Calculated properties

Formula, Symmetry, Theory, Result, measured
K3MoF8, C2/c, r²SCAN+U, hole mass 2° off the c-axis 10 m_e, -
RaCeCl4, C2/c, r²SCAN+U, closest Ce–Cl contact distance 3.00 angstrom; closest Ra–Cl contact distance 3.24 angstrom, -
C13H12O4, P21, r²SCAN+rVV10, average Bader charge of C 0.25 e; average Bader charge of H 0.12 e; average Bader charge of O -1.15 e, -
BaSr2(PO4)2, R-3m, hybrid DFT (HSE06), theoretical smallest valence-to-conduction band separation at the same k-point 7.53 eV; theoretical Eg (with SOC) 7.36 eV, -
C14H8N4S6, P-1, r²SCAN+rVV10, average Bader charge of C 0.19 e; average Bader charge of H 0.10 e; average Bader charge of N -1.26 e; average Bader charge of S 0.26 e, -
HfZrSe6, Pm, r²SCAN+rVV10, hole density-of-states effective mass 1.7 m_e; effective density of states for holes at T = 300 K 5.4e+19 cm^-3; valence-band separation Ev1 − Ev2 0.00 eV, -
La2Ir3AgAs4, P-4m2, DFT (r2SCAN), PDOS(EF) of lanthanum 5d orbitals per eV per atom of La 0.37; PDOS(EF) of lanthanum 4f orbitals per eV per atom of La 0.10; PDOS(EF) of iridium 5d orbitals per eV per atom of Ir 0.63; PDOS(EF) of silver 4d orbitals per eV per atom of Ag 0.11; PDOS(EF) of arsenic 4s orbitals per eV per atom of As 0.048; PDOS(EF) of arsenic 4p orbitals per eV per atom of As 0.27, -
La2Ni3ZnSn4, P-4m2, DFT (r2SCAN), "Zn 3d orbital occupancy per atom 9.9; zinc 3d band centre (filled states only, Fermi level at zero) -7.73 eV; Sn 5s orbital occupancy per atom 1.4; tin 5s band centre (filled states only, Fermi level at zero) -7.75 eV; Sn 5p orbital occupancy per atom 3.0; tin 5p band centre (filled states only, Fermi level at zero) -2.90 eV", -
Ag2V2O7, C2/m, DFT (r2SCAN), magnetization M 0.0 μB/atom, -
BaAu3Ga2, Cmcm, DFT (r2SCAN), PDOS(EF) of barium 5d orbitals per eV per atom of Ba 0.66; PDOS(EF) of gold 5d orbitals per eV per atom of Au 0.10; PDOS(EF) of gallium 4s orbitals per eV per atom of Ga 0.062; PDOS(EF) of gallium 4p orbitals per eV per atom of Ga 0.60, -
TiCr2B4, Immm, DFT (r2SCAN), magnetization M 0.0 μB/atom, -
Sc3PSe2, C2/m, DFT (r2SCAN), closest Sc–P contact distance 2.59 angstrom; closest Sc–Se contact distance 2.70 angstrom, -
Y4Bi2N, I4/mmm, r²SCAN+rVV10, electric field gradient (EFG) Vzz at bismuth nuclei -7.86 ×10²¹ V/m²; bismuth electric field gradient (EFG) asymmetry parameter 0.00; absolute value of the nuclear quadrupole coupling constant of bismuth 80.2 MHz; highest ν_NQR(Bi) 13.4 MHz; electric field gradient (EFG) Vzz at nitrogen nuclei 3.78 ×10²¹ V/m²; nitrogen electric field gradient (EFG) asymmetry parameter 0.00, -
Ti2MoIr, Fm-3m, DFT (r2SCAN), PDOS(EF) of titanium 3d orbitals per eV per atom of Ti 0.51; PDOS(EF) of molybdenum 4d orbitals per eV per atom of Mo 1.53; PDOS(EF) of iridium 5d orbitals per eV per atom of Ir 0.70, -
RuBr2Cl2, Cmmm, r²SCAN+rVV10, electric field gradient (EFG) Vzz at ruthenium nuclei 4.98 ×10²¹ V/m²; ruthenium electric field gradient (EFG) asymmetry parameter 0.39; absolute value of the nuclear quadrupole coupling constant of ruthenium 55.4 MHz; highest ν_NQR(Ru) 16.2 MHz; electric field gradient (EFG) Vzz at bromine nuclei -39.4 ×10²¹ V/m²; bromine electric field gradient (EFG) asymmetry parameter 0.29, -
ScMg2Ni, I4/mmm, DFT (r2SCAN), shear modulus G 26.7 GPa; Young's modulus E 69.6 GPa; ν 0.30; crystal density 3.36 g/cm^3; K 53.9 GPa; universal anisotropy 4.5, -
Sr2MgSn, Fm-3m, DFT (r2SCAN), real relative permittivity (n² − k²) at 633 nm 0.19; ε2 at 633 nm 17, -
MnCoIrSn, F-43m, DFT (r2SCAN), reflectance dip wavelength 410 nm; dip reflectance 45 %, -
AuUI6, C2/m, r²SCAN+rVV10, E_f -0.6 eV atom⁻¹, -
LiMoF6, C2/m, r²SCAN+U, electron DOS effective mass 14 m_e; effective density of states at the conduction band edge at 300 K 1.4e+21 cm^-3; energy offset of the next same-spin conduction band 0.00 eV; energy of the opposite-spin conduction band minimum above the CBM 0.54 eV; hole mass 26 m_e; hole density-of-states effective mass 20 m_e, -
Pb5Te4Se, I4/mmm, r²SCAN+rVV10, Pb 6s orbital occupancy per atom 1.9; mean energy of the filled lead 6s states measured from the valence band edge -7.64 eV; Pb 6p orbital occupancy per atom 1.8; Te 5s orbital occupancy per atom 1.8; mean energy of the filled tellurium 5s states measured from the valence band edge -10.76 eV; Te 5p orbital occupancy per atom 4.4, -
TiRh4Zn2Ge, P4/mmm, DFT (r2SCAN), PDOS(EF) of titanium 3d orbitals per eV per atom of Ti 0.45; PDOS(EF) of rhodium 4d orbitals per eV per atom of Rh 0.28; PDOS(EF) of zinc 3d orbitals per eV per atom of Zn 0.005; PDOS(EF) of germanium 4s orbitals per eV per atom of Ge 0.018; PDOS(EF) of germanium 4p orbitals per eV per atom of Ge 0.19, -
C17H11AuClN5Pt, Cmc21, r²SCAN+rVV10, closest C–H contact distance 1.08 angstrom; closest C–N contact distance 1.17 angstrom; closest Pt–N contact distance 1.93 angstrom; closest Au–N contact distance 1.95 angstrom; closest Pt–Cl contact distance 2.31 angstrom, -
calcium titanium trioxide, R-3c, hybrid DFT (HSE06), theoretical E_gap 3.9 eV, CaTiO3 (Pnma): band gap = 3.6 eV (approximate)